First-principles data

[r2SCAN with HSE06 band edges] Ga3Ru in P4_2/mnm, Sn_Ga defect, Wyckoff 8j, (x, y, z) = (0.35, 0.35, 0.27), defect E_f minimized over growth conditions (remark: further charges may be stable): energy of defect formation with the Fermi level at the gap centre = 0.32 eV